Computed values

Formula  Symmetry  Case  Method  Remark  Result
4H-SiC  -  F dopant on a C site, 4H polytype, hexagonal (h) C site, neutral, 1 unpaired electron, F relaxed off the site, 1e20 defects/cm³, averaged over directions  HSE06 (partly with r²SCAN force constants) + T-matrix and Boltzmann transport  the same calculation in r2SCAN missed its lab check; leaves out scattering by the defect's spin or reorientation; may not be converged in the phonon mesh; from a small supercell, whose images affect the defect strongly; rough, as a distortion around the defect is nearly unstable  lattice thermal conductivity at 300 K (free paths limited by boundaries to 20 nm) 24.1 W/(m K); lattice thermal conductivity at 300 K (free paths limited by boundaries to 100 nm) 46.7 W/(m K); lattice thermal conductivity at 300 K (free paths limited by boundaries to 1000 nm) 72.7 W/(m K)
diamond cubic Si  Fd-3m  interstitial Al, charge +1, no free-carrier scattering, 1e20 defects/cm³  HSE06 (partly with r²SCAN force constants) + T-matrix and Boltzmann transport  the same calculation in r2SCAN missed its lab check on dopants that give free carriers; from a small supercell, whose images affect the defect strongly  lattice thermal conductivity at 300 K (free paths limited by boundaries to 20 nm) 14.0 W/(m K); lattice thermal conductivity at 300 K (free paths limited by boundaries to 100 nm) 28.9 W/(m K); lattice thermal conductivity at 300 K (free paths limited by boundaries to 1000 nm) 52.8 W/(m K)
GaInZnO4  R3m  Si dopant on an In site, ordered host, defect charge +1, defect density 1E20/cm³, carrier scattering of phonons omitted, direction-averaged  PBEsol (partly with r²SCAN force constants) + T-matrix and Boltzmann transport  the same calculation in r2SCAN missed its lab check on dopants that give free carriers; the defect's scattering is probably a little low; the real, disordered material conducts heat much less well  lattice thermal conductivity at 300 K (with only the defect's force-constant change) 21.5 W/(m K)
zinc-blende GaSb  -  Si dopant on a Ga site, charge state +1, free-carrier scattering neglected, defect concentration 1 × 10²⁰ cm⁻³  PBEsol (partly with r²SCAN force constants) + T-matrix and Boltzmann transport  the same calculation in r2SCAN missed its lab check on dopants that give free carriers; the defect's scattering is probably a little low; the host's gap nearly or wholly closes in this functional  lattice thermal conductivity at 300 K (with only the defect's force-constant change) 27.2 W/(m K)
zinc-blende GeSi  F-43m  Zn on Ge's site, ordered model, charge -2, no free-carrier scattering  PBEsol (partly with r²SCAN force constants) + T-matrix and Boltzmann transport  the same calculation in r2SCAN missed its lab check on dopants that give free carriers; the real, disordered material conducts heat much less well  lattice thermal conductivity at 300 K (1e17 defects/cm³) 109 W/(m K); lattice thermal conductivity at 300 K (1e18 defects/cm³) 108 W/(m K); lattice thermal conductivity at 300 K (1e19 defects/cm³) 103 W/(m K); lattice thermal conductivity at 300 K (1e20 defects/cm³) 75.4 W/(m K); lattice thermal conductivity at 300 K (1e21 defects/cm³) 35.5 W/(m K)
α-Al2O3  R-3c  Si dopant on an Al site, defect charge -1, conc. 1E20 cm-3, w/o free-carrier scattering, directional avg.  r²SCAN + T-matrix and Boltzmann transport  this method missed its lab check on dopants that give free carriers; the defect's scattering is probably a little low  lattice thermal conductivity at 300 K (free paths limited by boundaries to 20 nm) 10.4 W/(m K); lattice thermal conductivity at 300 K (free paths limited by boundaries to 100 nm) 16.1 W/(m K); lattice thermal conductivity at 300 K (free paths limited by boundaries to 1000 nm) 23.4 W/(m K)
rutile SnO2  P42/mnm  interstitial Fe, charge +3, 5 unpaired electrons, no free-carrier scattering, averaged over directions  PBEsol (partly with r²SCAN force constants) + T-matrix and Boltzmann transport  the same calculation in r2SCAN missed its lab check on dopants that give free carriers; the defect's scattering is probably a little low; leaves out scattering by the defect's spin or reorientation; rough, as an atom is too loosely held to be harmonic  lattice thermal conductivity at 300 K (1e17 defects/cm³) 38.3 W/(m K); lattice thermal conductivity at 300 K (1e18 defects/cm³) 37.9 W/(m K); lattice thermal conductivity at 300 K (1e19 defects/cm³) 34.8 W/(m K); lattice thermal conductivity at 300 K (1e20 defects/cm³) 22.2 W/(m K); lattice thermal conductivity at 300 K (1e21 defects/cm³) 8.97 W/(m K)
wurtzite AlN  -  Fe dopant on an Al site, charge state -1, 4 unpaired electrons, free-carrier scattering neglected, defect concentration 1 × 10²⁰ cm⁻³, directionally averaged  HSE06 (partly with r²SCAN force constants) + T-matrix and Boltzmann transport  the same calculation in r2SCAN missed its lab check on dopants that give free carriers; the defect's scattering is probably a little low; leaves out scattering by the defect's spin or reorientation  lattice thermal conductivity at 300 K (with only the defect's force-constant change) 176 W/(m K)
beta-Si3N4  P6_3/m  vacant N lattice site, isotropic average, 1 × 10²⁰ cm⁻³ defects of charge +1 at the N(2c) site on the C_3 axis, excluding scattering by free carriers  PBEsol (partly with r²SCAN force constants) + T-matrix and Boltzmann transport  the same calculation in r2SCAN missed its lab check on dopants that give free carriers; the defect's scattering is probably a little low; this method makes the pure crystal's conductivity far too high; a lower structure may have been missed; this charge state may not be the stable one  lattice thermal conductivity at 300 K (free paths limited by boundaries to 20 nm) 17.6 W/(m K); lattice thermal conductivity at 300 K (free paths limited by boundaries to 100 nm) 34.7 W/(m K); lattice thermal conductivity at 300 K (free paths limited by boundaries to 1000 nm) 60.7 W/(m K)
3C-GaP  -  Si dopant on a Ga site, charge state +1, free-carrier scattering neglected  HSE06 (partly with r²SCAN force constants) + T-matrix and Boltzmann transport  the same calculation in r2SCAN missed its lab check on dopants that give free carriers; the defect's scattering is probably a little low  lattice thermal conductivity at 300 K (1e17 defects/cm³) 114 W/(m K); lattice thermal conductivity at 300 K (1e18 defects/cm³) 113 W/(m K); lattice thermal conductivity at 300 K (1e19 defects/cm³) 108 W/(m K); lattice thermal conductivity at 300 K (1e20 defects/cm³) 77.4 W/(m K); lattice thermal conductivity at 300 K (1e21 defects/cm³) 32.8 W/(m K)
zinc-blende InAs  F-43m  Ta on In's site, charge +2, no free-carrier scattering, 1e20 defects/cm³  HSE06 (partly with r²SCAN force constants) + T-matrix and Boltzmann transport  the same calculation in r2SCAN missed its lab check on dopants that give free carriers; the change in the bonds probably reaches beyond the atoms calculated; from a small supercell, whose images affect the defect strongly  lattice thermal conductivity at 300 K (with only the defect's mass change) 21.3 W/(m K)
zinc-blende BN  -  Cu dopant on a B site, charge state -2, free-carrier scattering neglected, defect concentration 1 × 10²⁰ cm⁻³  HSE06 (partly with r²SCAN force constants) + T-matrix and Boltzmann transport  the same calculation in r2SCAN missed its lab check on dopants that give free carriers; the defect's scattering is probably a little low; from a small supercell, whose images affect the defect strongly  lattice thermal conductivity at 300 K (with only the defect's force-constant change) 494 W/(m K)